Simulation summary

## PtSnTiTe6 [No. 8], biaxial ε∥ = -1.2%, (010) plane
LDA results
DOS within ~0.2 eV of EF: 0.342 states/eV per atom

## ordered Fe2CoSi0.5Ge0.5 [No. 115], +6.75% [001]/[100] shear strain
PBEsol results
net spin moment: 1.23 μB/atom